Within r2SCAN meta-GGA, PbSi2Ge3 (I-4m2) is found to have a lowest optical phonon at the zone centre (negative if imaginary) of 48.44 cm⁻¹.

fluorite-type cobalt disilicide (Fm-3m) ((001) in-plane biaxial strain of -1.5%) was studied in DFT-LDA, where its lowest optical phonon at the zone centre (negative if imaginary) equals 332.1 cm⁻¹.

Within DFT (PBEsol), sapphire (aluminium oxide) is found to have a lowest optical phonon at the zone centre (negative if imaginary) of 300.3 cm⁻¹ and a mean electronic relative permittivity of 3.266. Experiment gives it an electronic permittivity of 3.1 (single crystal, 300 K).

SrLaFe2O6 (P4/mmm) was studied in MACE-MPA-0 (machine-learned potential), where its lowest optical phonon at the zone centre (negative if imaginary) equals 68.90 cm⁻¹.

WCdMg2Se6 (Imm2) was studied in DFT-LDA, where its lowest optical phonon at the zone centre (negative if imaginary) equals 15.71 cm⁻¹.

Within r2SCAN meta-GGA, B3PAs2 (Imm2) is found to have a lowest optical phonon at the zone centre (negative if imaginary) of 190.8 cm⁻¹.

alpha-cesium chloride (biaxially strained by +1.5% in the (111) plane, cell otherwise fixed) was studied in DFT (PBE), where its lowest optical phonon at the zone centre (negative if imaginary) equals 63.97 cm⁻¹ and its mean electronic relative permittivity equals 2.701. Experiment gives unstrained CsCl (Pm-3m) an electronic permittivity of 2.6 (table mostly at 300 K).

Within revPBE, GaAl3N4 (Pm-3m) is found to have a lowest optical phonon at the zone centre (negative if imaginary) of 216.4 cm⁻¹.

Within DFT (PBEsol), In4Sb3P (P-43m) is found to have a lowest optical phonon at the zone centre (negative if imaginary) of 40.67 cm⁻¹.

A sheet of GeBi2Te4 was studied in DFT (PBEsol), where its lowest optical phonon at the zone centre (negative if imaginary) equals 28.99 cm⁻¹.

Within Stillinger-Weber (force field), Cd7S4Se3 (R3m) is found to have a lowest optical phonon at the zone centre (negative if imaginary) of 33.91 cm⁻¹.

Zn3BeTe4 (P3m1) was studied in DFT (PBEsol), where its lowest optical phonon at the zone centre (negative if imaginary) equals 33.76 cm⁻¹, its mean electronic relative permittivity equals 8.382 and its long-wavelength refractive index (mean over directions) equals 2.895.

A sheet of WSeTe was studied in PET-OMAD-S (machine-learned potential), where its lowest optical phonon at the zone centre (negative if imaginary) equals 137.7 cm⁻¹.

Within DFT (PBEsol), TiZr2Pb3O9 (Amm2) is found to have a lowest optical phonon at the zone centre (negative if imaginary) of -132.7 cm⁻¹.

Within MACE-MPA-0 (machine-learned potential), Zr2PbSrO6 (Pmm2) is found to have a lowest optical phonon at the zone centre (negative if imaginary) of 50.22 cm⁻¹.

SiTi (Fm-3m) ((001) in-plane biaxial strain of -0.5%) was studied in DFT (PBEsol), where its lowest optical phonon at the zone centre (negative if imaginary) equals 405.7 cm⁻¹.

hexagonal GeSb4Te7 (P-3m1) was studied in rVV10, where its lowest optical phonon at the zone centre (negative if imaginary) equals 10.15 cm⁻¹.

Within Stillinger-Weber (force field), ZnHgSe2 (P3m1) (-2% [0001] uniaxial strain) is found to have a lowest optical phonon at the zone centre (negative if imaginary) of 57.03 cm⁻¹.

Within MACE-MPA-0+D3(BJ) (machine-learned potential), Cd2Zn3S3Se2 (R3m) is found to have a lowest optical phonon at the zone centre (negative if imaginary) of 18.27 cm⁻¹.

Within DFT (PBE), alpha-quartz SiO2 (P3221) is found to have a lowest optical phonon at the zone centre (negative if imaginary) of 113.0 cm⁻¹ and a mean electronic relative permittivity of 2.418. Measurements on it find an electronic permittivity of 2.4 (α-quartz).

orthorhombic Ca2Si (Pnma) (-2% uniaxial strain along [010]) was studied in SevenNet-0+D3(BJ) (machine-learned potential), where its lowest optical phonon at the zone centre (negative if imaginary) equals 81.63 cm⁻¹.

Within DFT (PBEsol), rhombohedral caesium germanium iodide ((11-20) in-plane biaxial strain of +0.5%) is found to have a lowest optical phonon at the zone centre (negative if imaginary) of 20.81 cm⁻¹.

AlSc2InN4 (P2/m) was studied in DFT (PBE), where its lowest optical phonon at the zone centre (negative if imaginary) equals 132.2 cm⁻¹, its mean electronic relative permittivity equals 8.517 and its long-wavelength refractive index (mean over directions) equals 2.918.

AlInN2 (Pmn2_1) (at 4.5 GPa) was studied in DFT (PBE), where its lowest optical phonon at the zone centre (negative if imaginary) equals 98.62 cm⁻¹.

half-Heusler LaPtBi (F-43m) was studied in PET-OMat-S (machine-learned potential), where its lowest optical phonon at the zone centre (negative if imaginary) equals 81.71 cm⁻¹.

Within DFT (PBE), AlIrRuTi (P4mm) (+2% [110] uniaxial strain) is found to have a lowest optical phonon at the zone centre (negative if imaginary) of 130.4 cm⁻¹.

CuGaO2 (R3m) was studied in MACE-MPA-0 (machine-learned potential), where its lowest optical phonon at the zone centre (negative if imaginary) equals 84.40 cm⁻¹.

Within PBE+D3, CdZn5S5Se (P3m1) is found to have a lowest optical phonon at the zone centre (negative if imaginary) of 31.28 cm⁻¹.

Within r2SCAN meta-GGA, rock-salt indium(III) antimonide ((001) in-plane biaxial strain of +0.5%) is found to have a lowest optical phonon at the zone centre (negative if imaginary) of 94.60 cm⁻¹.

Within PET-OMat-S (machine-learned potential), Ga2Zn3Pt3 (Pmm2) is found to have a lowest optical phonon at the zone centre (negative if imaginary) of 34.12 cm⁻¹.

CrRh3 (Pm-3m) was studied in DFT (PBEsol), where its lowest optical phonon at the zone centre (negative if imaginary) equals 168.6 cm⁻¹.

Within DFT-LDA, β-gallium(II) sulfide (biaxially strained by +4.5% in the (0001) plane, cell otherwise fixed) is found to have a lowest optical phonon at the zone centre (negative if imaginary) of 11.22 cm⁻¹.